LiZn₂InO₄ (I4̄2m, tetragonal) | PBEsol | electron effective mass: 0.21 m_e
B₆N₂P₂SbAs (P1, triclinic) | LDA | electron effective mass: 0.44 m_e
Mg₃ZnSe₂Te₂ (C2, monoclinic) | PBEsol | electron effective mass: 0.15 m_e
K₂Ca₂I₅Br (Amm2, orthorhombic) | PBEsol | electron effective mass: 0.63 m_e
K₂In₂SiGe₃O₁₂ (P1, triclinic) | r2SCAN+D3(BJ) | electron effective mass: 0.36 m_e
NaLiGa2S4 (I-4) | r2SCAN | electron effective mass: 0.35 m_e
CuAg3Si2Se6 (P1) | r2SCAN | electron effective mass: 0.14 m_e
CaGaInS₄ (P4/nbm, tetragonal) | r2SCAN | electron effective mass: 0.42 m_e
Zn₇Se₆Te (R3m, rhombohedral) | HSE06 | electron effective mass: 0.13 m_e
ScBiSb₂Se₂Te₄ (Pm, monoclinic) | r2SCAN+D3(BJ) | electron effective mass: 0.28 m_e
HfSiC₂ (Cm, monoclinic) | r2SCAN (remark: doubtful) | electron effective mass: 0.42 m_e
Cd₃Zn₄Te₇ (R3m, rhombohedral) | AK13 | electron effective mass: 0.17 m_e
Cd₇S₆Se (R3m, rhombohedral) | PBEsol+D3(BJ) | electron effective mass: 0.10 m_e
MgZn₄SeTe₄ (Imm2, orthorhombic) | LDA | electron effective mass: 0.10 m_e
ordered Mg₀.₅Hg₀.₅S (R3m, rhombohedral) | PBEsol | electron effective mass: 0.10 m_e
Cs₂CdZrO₄ (I4̄, tetragonal) | PBEsol | electron effective mass: 0.48 m_e
Mg₄PAsI₂ (P2/m, monoclinic) | PBEsol (remark: doubtful) | electron effective mass: 0.25 m_e
magnesium metagermanate (C2/m, monoclinic) | MN12-L | electron effective mass: 0.36 m_e
YSc₂InN₄ (R3m, rhombohedral) | r2SCAN | electron effective mass: 0.44 m_e
TaPtGa (F-43m) | MS2 | electron effective mass: 0.19 m_e
K₂ScSbTeS₃ (Pm, monoclinic) | r2SCAN+rVV10 | electron effective mass: 0.44 m_e
KBaSb (P6₃/mmc, hexagonal) | mBEEF | electron effective mass: 0.36 m_e
Cs₂FeGeTe₄ (I4̄2m, tetragonal) | HSE06 | electron effective mass: 0.62 m_e
Na3Ir3SeS5 (Cm) | LDA (remark: doubtful) | electron effective mass: 0.32 m_e